Task: estimate the PET-OMAD-S (machine-learned potential) result for trigonal SnSi5CGe5 (P3m1).
Answer: C44 36.63 GPa, Poisson's ratio (Hill) 0.289, Vickers hardness (empirical model) 5.770 GPa, longitudinal acoustic velocity (polycrystalline average) 5.455 km/s, transverse wave speed c_T in a polycrystalline solid 2.972 km/s and Θ_D (elastic) 361.9 K

Q: What does r2SCAN meta-GGA give for orthorhombic Al2GaP2As (Immm) (under 10 GPa)?
A: The cell volume per atom is 15.7 Å3/atom.

Task: estimate the HLE17 result for thortveitite (Sc2Si2O7) (C2/m).
Answer: m_e* 2.94 m₀

Q: What does HSE06 hybrid DFT give for monoclinic La3Cu2Sn4 (C2/m) (at the lattice parameters of La3Au2Sn4)?
A: The near-Fermi-level density of states (DOS, window half-width ≈ 0.2 eV) is 0.319 states/eV per atom.